Calculations on BrI2Li2Rb (space group Imm2) with a switching path (energies and Berry phases in r2SCAN+rVV10) yield an intrinsic coercive electric field Ec of 8.6 MV/cm.
Calculations on B2W3 (space group Cmmm) with GGA-PBEsol yield a bulk modulus B of 351 GPa.